Simulation summary

reaction MoOCl4* + B* → MoOCl3* + BCl* on the Mo(321) surface; RPBE//rev-vdW-DF2 (remark: a much lower path may exist; only an estimate, as no saddle converged; further bonds break past the saddle); activation energy relative to the separately adsorbed reactants 1.73 eV
reaction Ru(EtCp)(dmpd)* + O* → Ru(CH3C(CH)CHC(CH2)CH3)(EtCp)* + OH* on Ru(0001) precovered with 7.5 O per nm², 1.59 nm² cell, dmpd: 2,4-dimethylpentadienyl; optB88-vdW//rev-vdW-DF2 (remark: the same calculation in rev-vdW-DF2 missed its lab check on clean surfaces' barriers); activation energy relative to the separately adsorbed reactants 0.93 eV